compound  symmetry  case  theory  result
KTiPCl  R3m  -4.5% uniaxial strain along [0001]  TPSS  total magnetic moment per atom 0.2 μ_B/atom
WVGe4  Pmc2_1, #26  -  LDA  V/N 15 Å³/atom
Ta2O5  I4/mmm  -  PBE  total energy with respect to the Pmmn structure 110.1 meV atom⁻¹
Ag5In4Sn  Cm  -  r2SCAN  V/N 22 Å³/atom